Computed values

crystal & symmetry & case & functional & remark & electron affinity [eV] & experiment \\
\hline
(110)-oriented FePtSb2Ti2 surface & I-42d & 4.3 Å thick film & vdW-DF3-opt2 & - & 4.31 & - \\
(100)-oriented Br2Cl4Rb2Ti surface & I4/mmm & 10.7 Å thick film & HSE & - & 4.35 & - \\
(100)-oriented OSrTeZn surface & Cmc21 & 10.6 Å thick film & r²SCAN & - & 2.43 & - \\
(11-20)-oriented NaNdSe2 surface & R-3m & 8.4 Å thick film & GGA-PBEsol & - & 3.95 & - \\
(010)-oriented AlBi2O6Sc surface & P21/c & 11.2 Å thick film & GGA-PBEsol & - & 3.29 & - \\
Bi2OS2 & C2/m & atomically thin sheet, 2-layer slab & HISS+SOC & - & 3.90 & - \\
(100)-oriented Hg2Se5Zn3 surface & Imm2 & 4.1 Å thick film & LDA & - & 4.15 & - \\
(010)-oriented HgSSe2Zn2 surface & Imm2 & 8.1 Å thick film & HSE & - & 4.01 & - \\
CdO & I4/m & (101) surface, 10.4 Å film & GGA-PBEsol & - & 4.92 & - \\
LaScO3 & P21/m & (001) surface, 19.2 Å film & r²SCAN & - & 1.56 & - \\
BiBrMgS2 & - & (100) thin film, thickness ≈ 13 Å, indices referred to the ordered cell & WC & - & 3.89 & - \\
(100)-oriented BH4K surface & P42/nmc & 7.0 Å thick film & PBEsol+D3(BJ) & - & 0.71 & - \\
(100)-oriented BaBiHMg surface & P4/nmm & 9.4 Å thick film & HISS & - & 1.98 & - \\
(11-20)-oriented CdS surface & R3m & 8.2 Å thick film & r²SCAN & - & 4.11 & CdS (P63mc): electron affinity 4.5 eV (n-type) \\
(11-20)-oriented GaGeInTe3 surface & P3m1 & 4.2 Å thick film & WC & - & 4.33 & - \\
Sb5ScSe6Te3 & Cm & atomically thin sheet, 2-layer slab & TM & doubtful & 3.80 & - \\
(100)-oriented AlGa2N2P surface & Imm2 & 8.5 Å thick film & PBEsol+D3(BJ) & - & 3.86 & - \\
(100)-oriented MgSe5Zn4 surface & I-4 & 13.5 Å thick film & HSE & - & 4.23 & - \\
(100)-oriented AgBO4Zn2 surface & I-42m & 11.8 Å thick film & LAK & - & 5.57 & - \\
BaC2F2O6Pb2 & R-3m & atomically thin sheet, 3-layer slab & GGA-PBEsol & - & 1.31 & - \\
(10-10)-oriented CdS2Sn surface & P63mc & 14.1 Å thick film & HSE & doubtful: the cells may differ in a second way, such as a distortion that only some of them made, so their differences needn't come from the stated change & 3.56 & - \\
ceria (CeO2) & Fm-3m & (311) surface, 9.8 Å film & HSE & - & 2.51 & CeO2 (Fm-3m): electron affinity 4 eV (from conduction band minimum versus vacuum) \\
Ga5N2P2As & Imm2 & (100) surface, 7.3 Å film & GGA-PBEsol & - & 4.27 & - \\
(100)-oriented CdMg2Se2Te surface & Cmc21 & 19.6 Å thick film & GGA-PBEsol & - & 3.84 & - \\
LiBaGaP2 & C2/m & (100) surface, 10.8 Å film & LDA & - & 3.08 & - \\
(100)-oriented As5GaIn4 surface & I-4 & 14.2 Å thick film & PBEsol+D3 & - & 3.87 & - \\
(11-20)-oriented LiSe2V surface & R3m & 10.1 Å thick film & r²SCAN & - & 4.38 & - \\
Sc3GaN4 & C2/m & (010) surface, 7.8 Å film & mBEEF & - & 2.78 & - \\
SrTaF7 & P21/m & (010) surface, 3.6 Å film & GGA-PBEsol & - & 2.73 & - \\
(001)-oriented AsBaCu surface & P213 & 16.5 Å thick film & HSEsol & - & 1.93 & - \\
Ag2Cl6Hf & - & lead-on-silver substitution in a sheet, substitution level 1/8 & HSE & - & 3.67 & - \\
AlCrSe3 & Cmc21 & atomically thin sheet, 2-layer slab & rVV10 & - & 5.07 & - \\